DFT results

Ni2Rh7 in P-31m, iron-for-nickel substitution, 1 in 6; r²SCAN+rVV10; substitution energy E_sub -0.51 eV
strontium metasilicate (SrSiO3) in Pm-3m, bismuth-for-silicon substitution, 1 in 8; GGA-PBEsol (remark: doubtful: the cell isn't fully relaxed); substitution energy E_sub 7.08 eV
CuAl2-type NiTa2, silver-for-nickel substitution, 1 in 8; HSE (remark: doubtful: it includes the strain energy of another functional's geometry); substitution energy E_sub 2.45 eV
Al7P2As5 in I-4m2, zinc-for-aluminum substitution (site 2 of 4), 1 in 14; MACE-MPA-0 (machine-learned potential); substitution energy E_sub 1.02 eV